First-principles data

Crystal & System & Theory & Magnetization integrated over the atomic spheres of the O at 61.21 fs [μB] \\
\hline
O/Al(100) at a coverage of 0.8 atoms/nm² & recoil ejection of O from the surface, outermost O atom with 3 O-Al bonds to the surface, 9.129 eV recoil along the outward surface normal, 1.27 nm² cell, 0 K, single trajectory & r2SCAN molecular dynamics & 1.30 \\